Calculated properties

crystal, system, method, remark, result
missing oxygen atom in the amorphous InGaZnO4 network, mean over sites, HISS, "a learned potential made the glass; not checked against measurements; some of its traps are shallow in r2SCAN, and may ionise in a larger cell", "Ec − ε(0/2+) 0.14 eV; trap depth below EC of the (+2/0) level, after any downhill migration hop in each charge state 0.04 eV"
interstitial hydrogen in amorphous indium tin zinc oxide (In:Sn:Zn = 3:1:2), 145-atom sample no. 5, HISS, a learned potential made the glass; not checked against measurements, "(+1/-1) transition level below the conduction band minimum (most stable site for each charge state, hydride only for charge -1) -1.02 eV; E_CBM − ε(+1/-1), each charge state in its own ground-state site -0.70 eV"
interstitial O in amorphous In-Ga-O with an In/Ga atomic ratio of 1/1, "at a site where it rests at charge 0 as a peroxide ion, with O bonded to Ga at 1.90 Å, In at 2.18 Å, In at 2.53 Å, and O bonded to In at 2.13 Å, In at 2.43 Å", DD-PBE0, "a learned potential made the glass; not checked against measurements, and a related check on crystals missed; a single hole may be bound too weakly; one site in one model; a lower form of another sort isn't counted", Ec − ε(2−/−) 1.98 eV; ε(2−/−) − Ev 1.52 eV
interstitial O in amorphous In-Ga-O with an In/Ga atomic ratio of 1/5, "at a site where it rests at charge 0 as a peroxide ion, with O bonded to Ga at 1.97 Å, Ga at 2.01 Å, and O bonded to Ga at 1.95 Å, In at 2.23 Å", r2SCAN, "a learned potential made the glass; not checked against measurements, and a related check on crystals missed; the RPA puts such levels lower in energy; one site in one model", Ec − ε(2−/0) 0.98 eV
interstitial O in amorphous In-Zn-O with an In/Zn atomic ratio of 5/1, "at a site where it rests at charge 0 as a peroxide ion, with O bonded to Zn at 1.98 Å, Zn at 2.05 Å, In at 2.22 Å, and O bonded to Zn at 2.01 Å, In at 2.42 Å, In at 2.44 Å", HSE06, "a learned potential made the glass; not checked against measurements, and a related check on crystals missed; the RPA puts such levels lower in energy; one site in one model; includes a lasting rearrangement of the glass", Ec − ε(2−/0) 0.46 eV
interstitial O in amorphous In2O3, "at a site where it rests at charge 0 as a peroxide ion, with O bonded to In at 2.17 Å, In at 2.46 Å, In at 2.46 Å, and O bonded to In at 2.12 Å, In at 2.22 Å", DD-PBE0, "a learned potential made the glass; not checked against measurements, and a related check on crystals missed; one site in one model; may include the glass's own relaxation; includes a lasting rearrangement of the glass", Ec − ε(2−/0) 0.99 eV; ε(2−/0) − Ev 1.67 eV
"F-doped amorphous Ga-Zn-O (one F_O, Ga:Zn = 5:1)", "at an O site originally bonded to Ga at 1.79 Å, Ga at 1.88 Å, Ga at 1.91 Å", HISS, a learned potential made the glass; not checked against measurements; one site in one model; one of its charges may have a lower form; it settled at another place or with other bonds, Ec − ε(−/+) 0.71 eV
Cl on O's site in amorphous In-Zn oxide (In:Zn = 1:5), "at an O site originally bonded to Zn at 1.94 Å, Zn at 1.94 Å, Zn at 2.03 Å, Zn at 2.14 Å", HISS, a learned potential made the glass; not checked against measurements; one site in one model; one of its charges may have a lower form; includes a lasting rearrangement of the glass, Ec − ε(−/+) -1.09 eV
O-site N dopant in amorphous InGaZnO (In/Ga/Zn = 2/1/3), "at an O site originally bonded to Ga at 1.86 Å, Zn at 1.95 Å, Ga at 1.95 Å", HSE06, "a learned potential made the glass; not checked against measurements, and a related check on crystals missed; the RPA puts such levels lower in energy; one site in one model", Ec − ε(−/+) 0.49 eV